Computed values

Q: What does DFT (r2SCAN) give for In6AsP2Sb3 (No. 157) (remark: doubtful: the k-mesh, or the interpolation on it, may be too coarse)?
A: The elastic Debye temperature is 215.6 K.

Task: estimate the PET-MAD-S 1.6 (machine-learned potential) result for InAl3N2As2 (Pm).
Answer: elastic Debye temperature 422.3 K

Task: estimate the DFT-PBEsol result for Ag2CuIn (No. 156).
Answer: elastic Debye temperature 210.5 K

Q: What does DFT-PBEsol give for MgGeO3 (No. 12)?
A: The elastic Debye temperature is 598.9 K.

Q: What does PET-MAD-S 1.6 (machine-learned potential) give for K3AuSi4 (Pmmn)?
A: The elastic Debye temperature is 210.2 K.

Task: estimate the DFT-PBEsol result for CsAg3Cl4 (No. 221).
Answer: elastic Debye temperature 156.8 K

Task: estimate the PET-OMat-S (machine-learned potential) result for In6As5P (Cm).
Answer: elastic Debye temperature 245.2 K

Q: What does GFN1-xTB (tight binding) give for In2PAs (No. 31)?
A: The elastic Debye temperature is 218.1 K.

Task: estimate the DFT-PBE result for Ti2NCl (No. 187).
Answer: elastic Debye temperature 666.5 K

Q: What does PET-OMAD-S (machine-learned potential) give for In2GaAlAs4 (Cm)?
A: The elastic Debye temperature is 269.0 K.

When SiC (F-43m) is measured, the Debye temperature is 1200 K (3C, quoted as acoustic-phonon Debye temperature, approximate).
Q: What does MEAM (force field) give for 3C-SiC?
A: The elastic Debye temperature is 969.8 K.

Q: What does DFT-PBEsol give for In3GaP4 (No. 38)?
A: The elastic Debye temperature is 318.4 K.

Q: What does SevenNet-0 (machine-learned potential) give for Cu2Ga2Se3S (No. 139)?
A: The elastic Debye temperature is 313.9 K.

Q: What does SevenNet-l3i5 (machine-learned potential) give for Gd8O8Se3S (No. 164)?
A: The elastic Debye temperature is 323.1 K.

Q: What does DFT-PBEsol give for Cs2IBr (P4/mmm)?
A: The elastic Debye temperature is 102.3 K.

Q: What does DFT-PBEsol give for AlGa2F9 (No. 164)?
A: The elastic Debye temperature is 593.1 K.

Q: What does MACE-MPA-0+D3(BJ) (machine-learned potential) give for ScInAlN3 (P21/m)?
A: The elastic Debye temperature is 690.0 K.

Q: What does PET-MAD-S 1.6 (machine-learned potential) give for L10 AgPd?
A: The elastic Debye temperature is 254.5 K.

Task: estimate the PET-OMat-S (machine-learned potential) result for HfMn3Fe3Si6 (P2) (remark: not the ground state).
Answer: elastic Debye temperature 567.2 K

Task: estimate the DFT-PBEsol result for Zn2CdF2Br4 (I4/mmm).
Answer: elastic Debye temperature 210.8 K

Q: What does DFT-PBE give for SiGe3 (P-4m2)?
A: The elastic Debye temperature is 393.6 K.

Q: What does DFT-PBE give for NbMo5 (No. 10)?
A: The elastic Debye temperature is 436.3 K.

Q: What does MACE-MPA-0 (machine-learned potential) give for ScAlO3 (No. 8)?
A: The elastic Debye temperature is 673.1 K.

Task: estimate the SevenNet-0 (machine-learned potential) result for GdY2Fe9 (No. 160).
Answer: elastic Debye temperature 287.9 K

Q: What does MACE-MPA-0 (machine-learned potential) give for Ti3Ta2Ru5 (No. 10)?
A: The elastic Debye temperature is 325.4 K.

Task: estimate the MACE-MPA-0 (machine-learned potential) result for Pb6SeSTe4 (Cmmm).
Answer: elastic Debye temperature 164.2 K

Task: estimate the DFT-PBEsol result for ScAl2InO6 (R3).
Answer: elastic Debye temperature 683.1 K

Task: estimate the MACE-MPA-0 (machine-learned potential) result for ZnHg3Te4 (No. 215).
Answer: elastic Debye temperature 149.0 K

Task: estimate the revPBE+D3(BJ) result for Cd4Te3Se (P-43m).
Answer: elastic Debye temperature 148.0 K

Q: What does SevenNet-l3i5 (machine-learned potential) give for MgCdZnCuO4 (Pm)?
A: The elastic Debye temperature is 314.6 K.

Task: estimate the DFT-PBE result for Hf5NbC6 (No. 12).
Answer: elastic Debye temperature 573.8 K

Q: What does DFT-PBEsol give for HfMoN2 (No. 187)?
A: The elastic Debye temperature is 508.6 K.